Computed values

| compound | symmetry | functional | result |
|---|---|---|---|
| Ti4In | No. 71 | r²SCAN | C11 209 GPa; C12 102 GPa; C13 25.6 GPa; C22 122 GPa; C23 86.9 GPa; C33 204 GPa |
| Pb2SiSe4 | No. 14 | r²SCAN | r2SCAN Eg w/o SOC 1.90 eV |
| RhCu11 | No. 12 | r²SCAN | cell volume per atom 11.7 Å³ per atom |
| CaIrPN | No. 129 | r²SCAN | main component Vzz of the EFG tensor at N 0.90 ×10²¹ V/m²; N quadrupolar asymmetry parameter ηQ 0.00; modulus of the nitrogen nuclear quadrupole coupling e²Qq/h 0.447 MHz; max. NQR freq. (N) 0.335 MHz |
| ScNi4Zn | No. 216 | r²SCAN | electron occupation of the 3d subshell per scandium atom 2.1; scandium 3d band centre (filled states only, Fermi level at zero) -2.43 eV; electron occupation of the 3d subshell per nickel atom 8.9; nickel 3d band centre (filled states only, Fermi level at zero) -2.00 eV; electron occupation of the 3d subshell per zinc atom 10; zinc 3d band centre (filled states only, Fermi level at zero) -7.34 eV |
| ScNiAl3 | No. 62 | r²SCAN | reflectance (λ = 450 nm) 53 %; reflectance (λ = 550 nm) 49 %; reflectance (λ = 633 nm) 51 %; reflectance (λ = 650 nm) 52 % |
| LaBeTiN3 | No. 11 | r²SCAN with spin–orbit coupling | valence-band spin splitting Δv 0.00 meV; linear spin-splitting coefficient for holes 0.00 eV Å; conduction-band spin splitting 0.00 meV; linear spin-splitting coefficient of the conduction band 0.00 eV Å |
| brookite titania | No. 61 | r²SCAN shifted to the HSE06 gap | threshold energy for direct absorption of 1 per micrometer 4.09 eV; calculated absorption edge offset above Eg 0.23 eV; threshold energy for direct absorption of 10 per micrometer 4.48 eV; direct optical absorption coefficient α at λ = 589 nm 0.00 per μm; theoretical maximum power conversion efficiency of a 0.5 μm thick solar cell from direct absorption 0.0 % |
| ZnSn2Bi | No. 160 | r²SCAN+rVV10 | imaginary dielectric function ε2 (interband only) at 0.5 eV 179; imaginary dielectric function ε2 (interband only) at 0.75 eV 101; imaginary dielectric function ε2 (interband only) at 1 eV 57; imaginary dielectric function ε2 (interband only) at 1.25 eV 35; imaginary dielectric function ε2 (interband only) at 1.5 eV 30; imaginary dielectric function ε2 (interband only) at 2 eV 18 |
| Y4Ga2Si5 | No. 10 | r²SCAN | reflectance (λ = 450 nm) 52 %; reflectance (λ = 550 nm) 55 %; reflectance (λ = 633 nm) 57 %; reflectance (λ = 650 nm) 57 % |
| CuMgSnS4 | No. 74 | HSE | calculated direct band gap 0.18 eV |
| SrBiMnSbO6 | Pc | r²SCAN+U | m*_DOS (electrons) 1.5 m₀; effective density of states in the conduction band at 300 K 4.4e+19 cm^-3; energy separation to the next conduction band of the same spin 0.16 eV; mh* 6.8 m₀; hole DOS mass mdh 8.0 m₀; effective DOS Nv (T = 300 K) 5.6e+20 cm^-3 |
| Ti2GeSi | No. 11 | r²SCAN | average Bader volume per Ti atom 10.9 Å3; average Bader volume per Ge atom 20.4 Å3; average Bader volume per Si atom 19.2 Å3 |
| MnCo2 | Cmcm | r²SCAN | compression modulus 175 GPa |
| Mn2Am3Sb3O14 | No. 166 | r²SCAN+U | magnetic moment per atom 0.82 Bohr magnetons per atom |
| HfTi4Ru5 | P4/mmm | r²SCAN | electron occupation of the 5d subshell per hafnium atom 2.9; hafnium 5d band centre (filled states only, Fermi level at zero) -3.17 eV; electron occupation of the 3d subshell per titanium atom 2.7; titanium 3d band centre (filled states only, Fermi level at zero) -2.73 eV; electron occupation of the 4d subshell per ruthenium atom 7.4; ruthenium 4d band centre (filled states only, Fermi level at zero) -3.00 eV |